When gaseous As(iPr)Cl2 (name: dichloro(isopropyl)arsine) is calculated with ωB97X-D3(BJ), the ZPE correction is 2.653 eV.

We ran LDA on the tetragonal (P42/nmc) phase of Hf₀.₅Zr₀.₅O₂ doped with Sr on 3.12% of cation sites, with 1.56% of the O sites vacant for charge compensation (lattice-matched to the polar phase's (001) plane under 0% biaxial strain, own minimum-energy orientation, cation disorder from a single Zr₁₆Hf₁₅SrO₆₃ SQS) (remark: not checked against measurements; the tetragonal cell is distorted, and is tetragonal only on average) and found that its shortest axis of the pseudocubic unit cell is 5.003 angstrom, its length of the middle pseudocubic axis is 5.047 angstrom and its longest pseudocubic lattice parameter is 5.207 angstrom.